Simulation summary

| Crystal | Symmetry | Case | Theory | Remark | Result |
|---|---|---|---|---|---|
| RuPt | P6̄m2 | under biaxial strain of +1.5% in the (112̄0) plane | DFT (PBEsol) | - | density of electronic states g(E) within roughly 0.2 eV on either side of the Fermi level 1.428 states/eV per atom; average Fermi velocity 3.557 10⁵ m/s; E_strained − E_unstrained 9.379 meV/atom; avg. in-plane stress (+ = tension) 7.164 GPa |
| CuGaSn | I4mm | - | DFT (PBE) | - | density of electronic states g(E) within roughly 0.2 eV on either side of the Fermi level 0.422 states/eV per atom; average Fermi velocity 10.72 10⁵ m/s |
| MoFe₂B₄ | Immm | - | DFT (PBE) | - | density of electronic states g(E) within roughly 0.2 eV on either side of the Fermi level 0.527 states/eV per atom; spin polarization P close to the Fermi level -63.67 %; largest local magnetic moment (spin contribution) 0.711 μB |
| ZnTiO₃ | Pm3̄m | 3 GPa | DFT-LDA | doubtful | density of electronic states g(E) within roughly 0.2 eV on either side of the Fermi level 0.128 states/eV per atom |
| Hg₂PBr | R3m | under biaxial strain of -1.5% in the (0001) plane | PBE+D3(BJ) | - | density of electronic states g(E) within roughly 0.2 eV on either side of the Fermi level 0.143 states/eV per atom; E_strained − E_unstrained 4.154 meV/atom; avg. in-plane stress (+ = tension) -1.504 GPa |
| RuCoNiSi₆ | P3m1 | - | DFT (PBEsol) | - | density of electronic states g(E) within roughly 0.2 eV on either side of the Fermi level 0.329 states/eV per atom |
| SnCuO2 | P4mm | - | r2SCAN+D3(BJ) | - | density of electronic states g(E) within roughly 0.2 eV on either side of the Fermi level 0.407 states/eV per atom; average Fermi velocity 3.597 10⁵ m/s |
| MgSnH₃ | Cmcm | - | RPBE | - | density of electronic states g(E) within roughly 0.2 eV on either side of the Fermi level 0.157 states/eV per atom |
| TiSeTe | - | sheet | DFT (PBE) | - | density of electronic states g(E) within roughly 0.2 eV on either side of the Fermi level 0.442 states/eV per atom |
| NbPbC2 | P-3m1 | - | DFT (PBE) | - | density of electronic states g(E) within roughly 0.2 eV on either side of the Fermi level 0.358 states/eV per atom |
| GeSi4C5 | R3m | at 6 GPa | rev-vdW-DF2 | - | density of electronic states g(E) within roughly 0.2 eV on either side of the Fermi level 0.166 states/eV per atom |
| MoN | C2/m | - | DFT-LDA | doubtful: the average over energy may be far from the value at the Fermi level itself, and can even change the other way | density of electronic states g(E) within roughly 0.2 eV on either side of the Fermi level 0.474 states/eV per atom |
| CaSbCl | Fmmm | at the lattice parameters of CaSbBr | DFT-LDA | - | density of electronic states g(E) within roughly 0.2 eV on either side of the Fermi level 0.168 states/eV per atom |
| In2GaSe3 | Immm | on the lattice of In2GaTe3 | LAK | - | density of electronic states g(E) within roughly 0.2 eV on either side of the Fermi level 0.302 states/eV per atom |
| Co2Au | I4/mmm | - | DFT (PBEsol) | - | density of electronic states g(E) within roughly 0.2 eV on either side of the Fermi level 0.879 states/eV per atom; average Fermi velocity 3.413 10⁵ m/s; spin polarization P close to the Fermi level -66.83 %; largest local magnetic moment (spin contribution) 1.746 μB |
| TaWCo₄ | F4̄3m | magnetic moments reversed on every other (001) plane | PW91 | - | density of electronic states g(E) within roughly 0.2 eV on either side of the Fermi level 1.723 states/eV per atom; largest local magnetic moment (spin contribution) 0.002 μB |